{"compound": "substitutional Mn (on Ti) at the (131) twin interface in Strukturbericht C54 TiSi2", "system": "1.37 solute atoms per square nanometre, a-axis shortest, c-axis longest", "method": "r²SCAN", "nearest-neighbor Mn-Si distance (shortest) [Å]": 2.44, "nearest-neighbor Mn-Ti distance (shortest) [Å]": 3.04, "Mn solute Bader net charge [e]": 0.23, "segregation-induced normal expansion of the grain boundary, relative to the undecorated boundary [Å]": 0.03}